| Crystal | Space group | Theory | Volume [Å³ per atom] |
|---|---|---|---|
| Na₂RhH₅ | Pnma, no. 62 | r²SCAN | 10 |
| AgInSnBr₆ | P4₂nm, no. 102 | r²SCAN+rVV10 | 31 |
| MnCo8 | I4/mmm | r²SCAN | 11 |
| YTaNbIr₂ | I4̄m2, no. 119 | r²SCAN | 20 |
| Ba2GaSi3 | Fmmm | r²SCAN | 26 |
| FeNiIr₂ | C2/m, no. 12 | r²SCAN | 13 |
| Fr₂CoF₅ | Pmmm, no. 47 | r²SCAN+U | 23 |
| CeV₂O₅ | Cmcm, no. 63 | r²SCAN+U | 12 |